Calculated properties

r2SCAN ΔSCF on r2SCAN+rVV10 geometries run on pristine am-InGaZnO₄ surface, O atom (bonded to C; one of 5 alike) of intact adsorbed dicobalt hexacarbonyl tert-butylacetylene, coverage 0.86 × 10¹⁴ cm⁻² (remark: not checked against measurements; one small patch, and a learned potential made the glass) finished: initial-state part of the O 1s shift (relative to O bonded to C in gaseous CCTBA) = 0.79 eV
r2SCAN ΔSCF on r2SCAN+rVV10 geometries run on bare α-Al2O3(0001), O atom (bonded to H and C) of intact adsorbed acetic acid, coverage 0.73 per nm² (remark: not checked against measurements; at best metastable, as a reacted form is lower) finished: initial-state part of the O 1s shift (relative to O bonded to H and C in gaseous AcOH) = 1.89 eV
r2SCAN ΔSCF on r2SCAN+rVV10 geometries run on SiO₂(101) (α-cristobalite, single SiOH: 4.9 nm⁻²), O atom (bonded to O and Si of the surface) of adsorbed atomic O, coverage 0.61 × 10¹⁴ cm⁻² (remark: its lab check passed, but had no case like this; at best metastable, as a reacted form is lower; a bond of the surface opens) finished: initial-state contribution to the substrate-referenced oxygen 1s binding-energy shift = 1.24 eV
r2SCAN ΔSCF run on HfSiO4 (I41/amd), vacancy of Hf, charge 0, atom: O with 1 O at 1.49 Å and 1 Si at 1.70 Å, 1.9 Å from the defect (remark: such values missed their lab check) finished: initial-state contribution to the O 1s core-level shift relative to the perfect crystal = 2.01 eV